amorphous SiO₂ with 4.1 OH per 100 Å² of surface, reaction Ru(tmm)(CO)3 → Ru(tmm)(CO)2* + CO (Ru(tmm)(CO)3 = tricarbonyl(trimethylenemethane)ruthenium) at a full inhibitor layer of benzotriazole (bound by benzotriazole + OH* → C6H4N3* + H2O; 2.1 per nm²), less one molecule per cell,, 1.45 nm² slab cell, gas phase at 10 Pa by transition-state theory on ωB97M-V//r²SCAN+rVV10 (remark: not checked against measurements; a lower path may exist; from a constrained structure, not a true saddle; one patch of a glass that a learned potential made; the reference layer relaxed to a lower form; the slab has a lower form; with estimated vibrations) => lg(k/s⁻¹) for the reaction starting from the adsorbed state, 250 °C -7.3
amorphous Si₃N₄ film surface with NH₂ and NH site densities of 4.3 and 4.3 nm⁻², respectively, reaction N-H* + Ru(tmm)(CO)3 → N-Ru(CO)3(tmm·H)* (Ru(tmm)(CO)3 = tricarbonyl(trimethylenemethane)ruthenium) at a full inhibitor layer of butylamine (bound by BuNH2 → C4H11N*; 1.7 per nm²), less one molecule per cell,, 1.16 nm² slab cell, gas phase at 10 Pa by transition-state theory on ωB97M-V//r²SCAN+rVV10 (remark: not checked against measurements; a lower path may exist; from a constrained structure, not a true saddle; its edge-sharing tetrahedra may be unusually reactive; one patch of a glass that a learned potential made; the slab has a lower form; the true top may be higher; with estimated vibrations) => lg(k/s⁻¹) for the reaction starting from the adsorbed state, 250 °C 1.6
amorphous Al₂O₃ with 7.2 OH per 100 Å² of surface, reaction O-H* + MoCp2H2 → O-MoH2(C5H5)* + CpH (MoCp2H2 = bis(cyclopentadienyl)dihydridomolybdenum) at a full inhibitor layer of acetic acid (bound by AcOH + OH* → C2H3O2* + H2O; 5.4 per nm²), 1.11 nm² slab cell, gas phase at 10 Pa by transition-state theory on ωB97M-V//r²SCAN+rVV10 (remark: not checked against measurements; one patch of a glass that a learned potential made; the reference layer relaxed to a lower form; the slab has a lower form; with estimated vibrations) => lg(k/s⁻¹) for the reaction starting from the adsorbed state, 250 °C -30.3